DFT results

formula, space group, functional, resistivity–mean free path product along the worst axis [×10⁻¹⁶ Ω m²]
Sc₅GaS₄, I4/m, r²SCAN, 21.6
ZrCoAl₃, Pnma, r²SCAN, 33.3